Calculated properties

At the PBEsol ΔSCF on r2SCAN+rVV10 geometries level, a surface Ru atom (bonded to 9 Ru, and to Ta of the adsorbate; 0.1 Å below the adsorbate-free surface's top heavy atom) beside intact adsorbed TaCl5 on pristine ruthenium (0001) substrate (surface concentration Γ = 0.99 nm⁻²) (remark: its lab check passed, but had no case like this) shows an EB(Ru 3d5/2) (EF = 0, calibrated to one experimental line) of 279.62 eV and a Ru 3d5/2 binding energy shift relative to the substrate peak of -0.38 eV.